Simulation summary

monoclinic NNbO₃Ti [P2₁] was studied in DD-RSH-CAM with spin-orbit coupling, where its calculated bandgap equals 3.56 eV.
Within HSE, trigonal NiS₂Zr [P3m1] is found to have a calculated bandgap of 0.51 eV.
Within an optimally tuned hybrid with spin-orbit coupling, cubic Al₃La₃O₁₂Sc₂ [Ia3̄d] is found to have a calculated bandgap of 6.30 eV.
Within DD-RSH-CAM with spin-orbit coupling, monoclinic CaO₄Sr [C2/m] is found to have a calculated bandgap of 7.00 eV.
orthorhombic O₁₂SnTh₅ [Pca2₁] was studied in HSE, where its calculated bandgap equals 4.08 eV.
triclinic Mo₂O₈SnW [P1̄] was studied in HSE, where its calculated bandgap equals 0.26 eV.
orthorhombic As₂CdGa₄Se₄ [C222] was studied in HSE, where its calculated bandgap equals 1.56 eV.
orthorhombic CdCsRbSnTe₄ [Fdd2] was studied in evGW0, where its calculated bandgap equals 2.19 eV.
π-BO₃Tb [C2/c] was studied in HSE (remark: 4f levels left out), where its calculated bandgap equals 7.15 eV.
Within r²SCAN, Cr2Nb8Mo4O7 [P4/mmm] is found to have a calculated bandgap of 0.00 eV.
Within r²SCAN+rVV10, Lu2ZnS4 [P3m1] is found to have a calculated bandgap of 1.33 eV. When Lu2ZnS4 (olivine type, Pnma) is measured, the band gap is 3.7 eV.
Within r²SCAN, monoclinic BGaMg₂O₅ [C2/c] is found to have a calculated bandgap of 4.60 eV.
monoclinic Er₂HfS₅ [C2/m] was studied in HSE (remark: 4f levels left out), where its calculated bandgap equals 2.22 eV.
rhombohedral KNbS₂ [R3m] was studied in HSE, where its calculated bandgap equals 1.26 eV.
Within DD-r²SCANH with spin-orbit coupling, orthorhombic Al₂Cu₂SeTe₃ [Fmm2] is found to have a calculated bandgap of 1.58 eV.
Within HSE, hexagonal FLi₃O₂ [P6₃/mmc] is found to have a calculated bandgap of 4.90 eV.
trigonal Ge₃Si₄Sr [P3̄m1] was studied in r²SCAN, where its calculated bandgap equals 0.00 eV.
Within HSE, hexagonal MgPo [P6₃mc] is found to have a calculated bandgap of 1.90 eV.
hexagonal B₆Ta₂Tm [P6/mmm] was studied in r²SCAN (remark: 4f levels left out), where its calculated bandgap equals 0.00 eV.
monoclinic AlAs₃KNa₅ [P2₁/c] was studied in HSE, where its calculated bandgap equals 1.09 eV.
TlTaO3 [R-3] was studied in HSE, where its calculated bandgap equals 3.85 eV.
ScAlF6 [P312] was studied in DD-r²SCANH, where its calculated bandgap equals 13.19 eV.
Within HSE, tetragonal B₂CuLiS₄ [I4̄] is found to have a calculated bandgap of 2.87 eV.
orthorhombic Al₂As₂MgS [Cmc2₁] was studied in HSE, where its calculated bandgap equals 3.17 eV.
Within r²SCAN+rVV10, Ba3ZnTe2S3 [P63/m] is found to have a calculated bandgap of 0.38 eV.
Within r²SCAN+rVV10, ScOBr [Pnma] is found to have a calculated bandgap of 3.94 eV.
Dy4MgAl3B16 [Pmm2] was studied in r²SCAN (remark: 4f levels left out), where its calculated bandgap equals 0.00 eV.
Within r²SCAN, cubic Ca₂LiSi [Fm3̄m] is found to have a calculated bandgap of 0.00 eV.
Within HSE, Cr3MoO6 [R3] is found to have a calculated bandgap of 2.52 eV.
Within r²SCAN, orthorhombic Ga₂Ge₂Ir₂OsZn [Pnn2] is found to have a calculated bandgap of 0.14 eV.
monoclinic Mg₃O₄V [P2/c] was studied in r²SCAN+U, where its calculated bandgap equals 2.68 eV.
tetragonal AgCl₃Hg₃ [P4/mmm] was studied in HSEsol, where its calculated bandgap equals 0.48 eV.